First-principles data

- α-Sr2VO4 (I4/mmm): DFT (r2SCAN) D(E) averaged from about 0.2 eV below to about 0.2 eV above EF 0.291 states/eV per atom, spin polarization P close to the Fermi level 97.96 %, highest spin moment of any atom 0.998 μB
- tetragonal PtPd2Al (I4/mcm), (1 0 1) face, 8.9-Å-thick slab: DFT-PBEsol D(E) averaged from about 0.2 eV below to about 0.2 eV above EF 0.657 states/eV per atom
- tetragonal PtCu4 (I4/m): r²SCAN+SOC D(E) averaged from about 0.2 eV below to about 0.2 eV above EF 0.329 states/eV per atom
- tetragonal HfPd5Cu2 (I4/mmm), (1 0 0) face, 4.0-Å-thick slab: DFT-PBEsol D(E) averaged from about 0.2 eV below to about 0.2 eV above EF 0.248 states/eV per atom
- HfAuAg, film with its surfaces parallel to the (110) planes, roughly 8 Å in thickness, outermost Ag sites occupied by Cd: hybrid DFT (HSE06) D(E) averaged from about 0.2 eV below to about 0.2 eV above EF 0.493 states/eV per atom
- monoclinic FeIr4Rh3 (C2/m), (0 1 0) face, 5.4-Å-thick slab: DFT-PBEsol D(E) averaged from about 0.2 eV below to about 0.2 eV above EF 1.610 states/eV per atom, spin polarization P close to the Fermi level -0.89 %, highest spin moment of any atom 2.914 μB
- trigonal LaAu2ZnAl2 (P-3m1), (11-20) face, 6.6-Å-thick slab: WC D(E) averaged from about 0.2 eV below to about 0.2 eV above EF 0.656 states/eV per atom
- tetragonal Pd3Cu2 (P4/mmm), (1 1 0) face, 7.7-Å-thick slab: hybrid DFT (HSE06) (remark: doubtful) D(E) averaged from about 0.2 eV below to about 0.2 eV above EF 0.489 states/eV per atom
- hexagonal Ti3Cu4Si2 (P-62m), (10-10) face, 5.2-Å-thick slab: DFT-PBEsol D(E) averaged from about 0.2 eV below to about 0.2 eV above EF 0.955 states/eV per atom
- tetragonal Sc3Ru2Al (P4/mmm), (1 1 0) face, 4.6-Å-thick slab: DFT-PBEsol (remark: doubtful) D(E) averaged from about 0.2 eV below to about 0.2 eV above EF 0.639 states/eV per atom
- orthorhombic La2AgCu (Pmc21): DFT (r2SCAN) D(E) averaged from about 0.2 eV below to about 0.2 eV above EF 0.684 states/eV per atom
- tetragonal MnNiN2 (I-42d), (1 1 0) face, 4.5-Å-thick slab: HSEsol D(E) averaged from about 0.2 eV below to about 0.2 eV above EF 0.400 states/eV per atom
- orthorhombic ScZrGe4 (Amm2), (0 1 0) face, 7.6-Å-thick slab: DFT (LDA) D(E) averaged from about 0.2 eV below to about 0.2 eV above EF 0.713 states/eV per atom
- BaCoSi (P4/nmm), (100) surface, 3.9 Å film: GAM D(E) averaged from about 0.2 eV below to about 0.2 eV above EF 0.546 states/eV per atom, spin polarization P close to the Fermi level 43.02 %, highest spin moment of any atom 0.070 μB
- Pd3Cu (P63/mmc): DFT-PBEsol D(E) averaged from about 0.2 eV below to about 0.2 eV above EF 1.139 states/eV per atom
- Ti5Ir6Zn (Immm), (001) surface, 12.3 Å film: optPBE-vdW D(E) averaged from about 0.2 eV below to about 0.2 eV above EF 0.825 states/eV per atom
- tetragonal YSc2Ni3 (P4/mmm): optPBE-vdW D(E) averaged from about 0.2 eV below to about 0.2 eV above EF 0.697 states/eV per atom
- Zr2InAl (Pmmm), (110) surface, 10.0 Å film: DFT (r2SCAN) D(E) averaged from about 0.2 eV below to about 0.2 eV above EF 0.859 states/eV per atom
- hexagonal HfPdNiAl (P63mc), (11-20) face, 10.4-Å-thick slab: GAM D(E) averaged from about 0.2 eV below to about 0.2 eV above EF 0.683 states/eV per atom
- trigonal TaMo2N3 (P-31m), (10-10) face, 12.9-Å-thick slab: DFT-PBEsol D(E) averaged from about 0.2 eV below to about 0.2 eV above EF 0.454 states/eV per atom
- monoclinic aluminum antimonide (Cm), (0 1 0) face, 9.6-Å-thick slab: DFT (r2SCAN) D(E) averaged from about 0.2 eV below to about 0.2 eV above EF 0.186 states/eV per atom
- hexagonal TiPt2Ga (P63/mmc), (10-10) face, 10.9-Å-thick slab: DFT-PBEsol D(E) averaged from about 0.2 eV below to about 0.2 eV above EF 0.596 states/eV per atom
- tetragonal Ca4Mg (P-421c): DFT (LDA) D(E) averaged from about 0.2 eV below to about 0.2 eV above EF 1.299 states/eV per atom
- tetragonal Co2PtSi2 (P4/mbm): DFT-PBEsol D(E) averaged from about 0.2 eV below to about 0.2 eV above EF 0.589 states/eV per atom, G_VRH 88.46 GPa, Young's modulus E in the Hill approximation 236.9 GPa, elastic modulus C11 377.1 GPa, elastic modulus C12 209.0 GPa, elastic modulus C13 152.5 GPa
- tetragonal CuAuSn (I4/mmm), (1 0 0) face, 6.1-Å-thick slab: DFT-PBEsol (remark: doubtful) D(E) averaged from about 0.2 eV below to about 0.2 eV above EF 0.364 states/eV per atom
- SrCd2, film with its surfaces parallel to the (110) planes, thickness: approx. 11 Å: DFT (r2SCAN) D(E) averaged from about 0.2 eV below to about 0.2 eV above EF 0.684 states/eV per atom
- tetragonal CaScSe2 (P4/mmm), (1 1 0) face, 5.6-Å-thick slab: optPBE-vdW D(E) averaged from about 0.2 eV below to about 0.2 eV above EF 0.551 states/eV per atom
- HfTiC2, (100) film, about 10 Å thick ({110} on the underlying cubic axes), with Nb for the outermost Ti: DFT-PBEsol D(E) averaged from about 0.2 eV below to about 0.2 eV above EF 0.404 states/eV per atom
- trigonal Zr2Ni4InGa (P-3m1), (10-10) face, 7.2-Å-thick slab: DFT-PBEsol D(E) averaged from about 0.2 eV below to about 0.2 eV above EF 0.747 states/eV per atom
- cubic FeRhCoGa (F-43m), (1 1 0) face, 8.2-Å-thick slab: DFT (LDA) D(E) averaged from about 0.2 eV below to about 0.2 eV above EF 0.655 states/eV per atom, spin polarization P close to the Fermi level -28.39 %, highest spin moment of any atom 2.962 μB
- orthorhombic Zr2Ni2In (Cmmm), (1 1 0) face, 7.5-Å-thick slab: DFT (r2SCAN) D(E) averaged from about 0.2 eV below to about 0.2 eV above EF 0.939 states/eV per atom
- cubic Ni8N (Fm-3m), (1 1 1) face, 12.3-Å-thick slab: DFT (r2SCAN) D(E) averaged from about 0.2 eV below to about 0.2 eV above EF 1.195 states/eV per atom, spin polarization P close to the Fermi level -52.38 %, highest spin moment of any atom 1.004 μB